Computed values

Q: What does anisotropic Eliashberg theory in r²SCAN give for rocksalt titanium mononitride?
A: The anisotropic Eliashberg T_c (r2SCAN) is 12.1 K.
In experiments on it, the superconducting temperature is 5.5 K (NaCl structure, approximate).

Task: estimate the r²SCAN+rVV10 result for Na₅Sn₂Bi [P4/mmm, no. 123].
Answer: modulus of rigidity (G) 12 GPa and Young's modulus 30 GPa

Task: estimate the DFT-PBEsol result for MnBe₃ [Pm3̄m, no. 221].
Answer: modulus of rigidity (G) 112 GPa and Young's modulus 272 GPa

Task: estimate the DFT-HSE06 result for SiTe2 [Ibam].
Answer: ΔE_f -0.11 eV per atom

Task: estimate the DFT-r2SCAN result for CoAg₃ [P4/nmm, no. 129].
Answer: modulus of rigidity (G) 41 GPa and Young's modulus 109 GPa

Q: What does DFT-PBEsol give for InSn₄ (213̄0) [P6/mmm, no. 191]?
A: The E_surf is 0.51 J/m².

Q: What does a learned potential, at 300 K with vibrations, on a structure that the potential relaxed and DFT didn't give for SiOS [I4₁/a, no. 88]?
A: The MLIP atomic volume at 300 K with phonon contributions is 17.98 Å3/atom.

Q: What does DFT-r2SCAN give for LiAl₅S₈ [P4̄, no. 81]?
A: The mean atomic volume is 20.8 Å3/atom.

Q: What does DFT-r2SCAN give for Rb₂YF₅ [Pnma, no. 62]?
A: The mean atomic volume is 17.8 Å3/atom.

Q: What does G₀W₀@r²SCAN give for Cu₄S₅ [R3m, no. 160] (start: r²SCAN)?
A: The G0W0 electron lifetime at 2 eV is 8.9 fs, the inelastic mean free path of electrons at 2 eV from one-shot GW is 2.4 nm, the τ_h at 2 eV (G₀W₀) is 2.7 fs, the inelastic mean free path (IMFP) of 2 eV holes from G₀W₀ is 0.4 nm and the inelastic mean free path of electrons at 5 eV from one-shot GW is 1.2 nm.

Q: What does DFT-r2SCAN give for Sc3PS2 [Immm]?
A: The modulus of rigidity (G) is 67 GPa and the Young's modulus is 164 GPa.

Task: estimate the DFT-r2SCAN result for D022-TiGa₃ (001).
Answer: E_surf 1.55 J/m²